HfNi4Au (space group F-43m), Li substituting for Ni, 1 in 16 by r²SCAN => density of states N(E) averaged over approximately E_F ± 0.4 eV 0.676 states/eV per atom
orthorhombic CaZrO3 (space group Pnma), Ta substituting for Ca, 1 in 8 by AM05 => calculated max. energy gap near E_F 2.892 eV, calculated gap between the highest occupied and lowest unoccupied levels 0.436 eV
hexagonal BaFe2H6 (barium iron hydride) (space group P6/mmm), (10-11) face, 6.2 Å slab by r²SCAN => electron affinity 3.28 eV
L12 AlPt3, gallium substitutional on platinum, 1 in every 24 substituted by HSE06 => density of states N(E) averaged over approximately E_F ± 0.4 eV 0.365 states/eV per atom
rhombohedral ScV2AlO6 (scandium vanadium aluminum oxide) (space group R3) by N12 => density of states N(E) averaged over approximately E_F ± 0.4 eV 0.505 states/eV per atom, spin polarisation of the electronic states near the Fermi level 99.00 %, largest on-site spin moment 1.827 Bohr magnetons
tetragonal CaGa2Al2 intermetallic (space group P4/nmm), (100) face, 6.4 Å slab by r²SCAN+rVV10 => density of states N(E) averaged over approximately E_F ± 0.2 eV 0.441 states/eV per atom
SrPd4Bi2 (space group I4/mcm) by LDA => density of states N(E) averaged over approximately E_F ± 0.4 eV 0.513 states/eV per atom
rhombohedral InRhF6 (indium rhodium fluoride) (space group R-3), manganese substitutional on rhodium, 1 in every 4 substituted by PBEsol => largest on-site spin moment 3.275 Bohr magnetons
Fe2Pd2Ni5 (space group C2/m) by r²SCAN+rVV10 => density of states N(E) averaged over approximately E_F ± 0.4 eV 0.729 states/eV per atom, spin polarisation of the electronic states near the Fermi level -63.95 %, largest on-site spin moment 3.221 Bohr magnetons
monoclinic Sc3Te4 (scandium telluride) (space group C2/m) by PBEsol => calculated band-gap energy 0.00 eV
tetragonal SrAuCuGe2 (strontium gold copper germanide) (space group I-4m2), (100) face, 10.9 Å slab by mBEEF (remark: doubtful) => density of states N(E) averaged over approximately E_F ± 0.2 eV 0.474 states/eV per atom
Pt3Se4Te2, neutral missing selenium atom (site 1 of 4) in a sheet, 27-atom supercell, elemental reference states by HSE06 (remark: doubtful: it includes the strain energy of another functional's geometry) => defect formation energy 2.13 eV
rhombohedral Al2ScCNO (space group R-3m) by r²SCAN+D3(BJ)-ATM => calculated max. energy gap near E_F 0.456 eV, calculated gap between the highest occupied and lowest unoccupied levels 0.456 eV
Zn6S3Se2Te (space group P3m1), neutral Zn vacancy (site 6 of 6), 36-atom cell, from the pure elements by MACE-MPA-0 (machine-learned potential) => defect formation energy 2.95 eV
tetragonal YTiNbIr2 intermetallic (space group I-4m2), (100) face, 8.6 Å slab by r²SCAN => specific surface energy 2.03 J m⁻²
orthorhombic Sn2Cd2Rb3CsTe8 (space group P222) by PET-MAD-S 1.6+D3(BJ) (machine-learned potential) => bulk modulus B 20 GPa